Simulation summary

## step SiH2I2* → SiH2I* + I* on Cp-precovered CoSi(100) (Co/Si termination, 1.9 Cp nm⁻²), 1.56 nm² cell
rev-vdW-DF2 results
remark: the barrier may be too high, as the path starts above the reactants' lowest state
Si-I distance in the transition state (breaking bond): 3.20 Å
magnitude of the transition state's imaginary frequency (rigid slab): 23 cm-1
net Bader charge on the adsorbate in the transition state: -0.39 e
zero-point correction to the forward barrier: 0.00 eV

## splitting of surface-bound SiH2I2 into surface-bound SiH2I and I on the Ni/Si-terminated (111) face of NiSi already carrying 8.6 CO adsorbates per square nanometer, 1.16 nm² cell
rev-vdW-DF2 results
remark: the layer rearranges into a higher form than its reference, and a lower one may exist
Si-I distance in the transition state (breaking bond): 2.81 Å
magnitude of the transition state's imaginary frequency (rigid slab): 221 cm-1
net Bader charge on the adsorbate in the transition state: 0.09 e
zero-point correction to the forward barrier: -0.03 eV

## SiH2I2(ads) → SiH2I(ads) + I(ads) on Si-terminated CoSi2(111), CO-precovered at 3.6 nm⁻², 1.12 nm² cell
rev-vdW-DF2 results
Si-I distance in the transition state (breaking bond): 2.63 Å
magnitude of the transition state's imaginary frequency (rigid slab): 93 cm-1
net Bader charge on the adsorbate in the transition state: -0.06 e
zero-point correction to the forward barrier: -0.04 eV